Computed values

When the gas-phase ligand exchange SnCl2 + Al(N(CH3)2)3 → Sn(N(CH3)2)Cl + Al(N(CH3)2)2Cl is calculated with ωB97M-V//ωB97X-D3(BJ) (remark: not checked against measurements), the reaction enthalpy at 298 K is -8.1 kJ/mol, the Gibbs energy of reaction at 100 °C and 1 bar is -13.8 kJ/mol, the Gibbs energy of reaction at 200 °C and 1 bar is -15.4 kJ/mol, the Gibbs energy of reaction at 300 °C and 1 bar is -17.1 kJ/mol and the Gibbs energy of reaction at 400 °C and 1 bar is -18.8 kJ/mol.
When the gas-phase protolysis Rh(acac)(cod) + (CH3)2NNH2 → Rh(CH3N(CH3)NH)(cod) + Hacac (Hacac: acetylacetone (enol), acac: acetylacetonate, cod: 1,5-cyclooctadiene) is calculated with PW6B95-D3(BJ)//ωB97X-D3(BJ) (remark: the same calculation in ωB97M-V missed its lab check on transition metals' reaction enthalpies), the reaction enthalpy at 298 K is 93.7 kJ/mol.
We ran r2SCAN-D4//ωB97X-D3(BJ) on the vapor-phase conversion of Ga(C2H5)(CH3)2 and Zn(C2H5)2 into Ga(C2H5)2(CH3) and Zn(C2H5)(CH3) by exchange of ligands (remark: not checked against measurements) and found that its reaction enthalpy at 298 K is -5.4 kJ/mol.
We ran PBE0-D3(BJ)//ωB97X-D3(BJ) on the gas-phase oxidative addition Ir(CH2CHCH2)(CO)2 + SiH4 → IrH(CH2CHCH2)(SiH3)(CO)2 (remark: the same calculation in ωB97M-V missed its lab check on transition metals' reaction enthalpies) and found that its reaction enthalpy at 298 K is -77.6 kJ/mol.
We ran r2SCAN-D4//ωB97X-D3(BJ) on the protolysis of Sn(N(CH3)2)4 by HCl in the gas phase, giving Sn(N(CH3)2)3Cl and HN(CH3)2 and found that its reaction enthalpy at 298 K is -103.2 kJ/mol.
When the gas-phase ligand exchange TaHI4 + BH3 → TaH2I3 + BH2I is calculated with ωB97M-V//ωB97X-D3(BJ) (remark: not checked against measurements), the reaction enthalpy at 298 K is 55.2 kJ/mol, the Gibbs energy of reaction at 100 °C and 1 bar is 45.6 kJ/mol, the Gibbs energy of reaction at 200 °C and 1 bar is 42.4 kJ/mol, the Gibbs energy of reaction at 300 °C and 1 bar is 39.1 kJ/mol and the Gibbs energy of reaction at 400 °C and 1 bar is 35.7 kJ/mol.
When the vapor-phase conversion of NiCl2 and AlI3 into NiClI and AlClI2 by exchange of ligands is calculated with PBE0-D3(BJ)//ωB97X-D3(BJ) (remark: not checked against measurements), the reaction enthalpy at 298 K is -27.0 kJ/mol.
When the vapor-phase conversion of Ta(CH3)3Cl2 and AlCl3 into Ta(CH3)2Cl3 and Al(CH3)Cl2 by exchange of ligands is calculated with ωB97M-V//ωB97X-D3(BJ) (remark: not checked against measurements), the reaction enthalpy at 298 K is -15.9 kJ/mol, the Gibbs energy of reaction at 100 °C and 1 bar is -22.4 kJ/mol, the Gibbs energy of reaction at 200 °C and 1 bar is -24.2 kJ/mol, the Gibbs energy of reaction at 300 °C and 1 bar is -26.0 kJ/mol and the Gibbs energy of reaction at 400 °C and 1 bar is -27.9 kJ/mol.
We ran PBE0-D3(BJ)//ωB97X-D3(BJ) on the gas-phase oxidative addition of H2O to IrH(PF3)3 to form IrH2(OH)(PF3)3 (remark: the same calculation in ωB97M-V missed its lab check on transition metals' reaction enthalpies) and found that its reaction enthalpy at 298 K is -15.1 kJ/mol.
We ran PW6B95-D3(BJ)//ωB97X-D3(BJ) on the gas-phase reaction MoCp2 + C6H5OH → MoH(OC6H5)Cp2 (second reactant: a molecular model of a phenolic hydroxyl; surface modeled: an oxidised carbon mask, or a resist) (remark: not checked against measurements) and found that its reaction enthalpy at 298 K is -112.5 kJ/mol.
We ran CCSD(T)//ωB97X-D3(BJ) on the gas-phase silylation MgCp2 + SiH4 → Mg(SiH3)Cp + CpH (remark: not checked against measurements) and found that its reaction enthalpy at 298 K is 136.3 kJ/mol.
When the gas-phase oxidative addition NbHCp2 + SiH2Cl2 → NbH(SiH2Cl)Cp2Cl is calculated with r2SCAN-D4//ωB97X-D3(BJ) (remark: the same calculation in ωB97M-V missed its lab check on transition metals' reaction enthalpies; an atom bridges the metal and another atom in the product), the reaction enthalpy at 298 K is -128.5 kJ/mol.
We ran r2SCAN-D4//ωB97X-D3(BJ) on the gas-phase abstraction SiH(N(CH3)2)3 + Br → Si(N(CH3)2)3 + HBr and found that its reaction enthalpy at 298 K is 7.8 kJ/mol.
When the abstraction reaction OH + Ta(N(CH3)2)5 → Ta(CH3NCH2)(N(CH3)2)4 + H2O (gas phase) is calculated with r2SCAN-D4//ωB97X-D3(BJ) (remark: the same calculation in ωB97M-V missed its lab check on transition metals' reaction enthalpies), the reaction enthalpy at 298 K is -133.9 kJ/mol.
When the gas-phase oxidative addition of CH4 to NiCl2 to form NiH(CH3)Cl2 is calculated with PW6B95-D3(BJ)//ωB97X-D3(BJ) (ωB97X-V for some structures) (remark: the same calculation in ωB97M-V missed its lab check on transition metals' reaction enthalpies; a species has a lower, rearranged form), the reaction enthalpy at 298 K is 184.0 kJ/mol.
When the gas-phase reaction MoH2Cp2 + Si(NH2)4 → MoH2(NH2)Cp + Si(NH2)3(cyclo[CHCHCHCHCH]) (second reactant: a molecular model of an amino group; surface modeled: silicon nitride) is calculated with r2SCAN-D4//ωB97X-D3(BJ) (remark: not checked against measurements), the reaction enthalpy at 298 K is 250.8 kJ/mol.